DFT results

* Ge_S point defect in suspended monolayer 2H-MoS₂: hybrid DFT (HSE06) (remark: not checked against measurements) formation energy when neutral (from diamond-structure Ge and α-S) 3.36 eV
* vanadium on W's site beside O on Se's site in free-standing monolayer 2H-WSe2: hybrid DFT (HSE06) (remark: a hybrid suits the metal reservoir poorly; a lower bound, as the guest's own compounds aren't counted; not checked against measurements) charge-neutral defect formation energy for tungsten-rich growth, with vanadium from the body-centered cubic metal and oxygen from O₂ gas -2.72 eV, charge-neutral defect formation energy for selenium-rich growth, with vanadium from the body-centered cubic metal and oxygen from O₂ gas -3.69 eV
* Ti on W's site beside a vacancy of S in free-standing monolayer 2H-WS2: rev-vdW-DF2 (remark: not checked against measurements) formation energy when neutral (from hcp Ti, bcc W and α-S) 2.48 eV
* potassium ad-atom on a single freestanding sheet of 2H-phase MoSe₂: rev-vdW-DF2 (remark: depends on the cell's size; a carrier spreads over the cell; not checked against measurements) E^f[D^0] with bcc K as the K reservoir -0.55 eV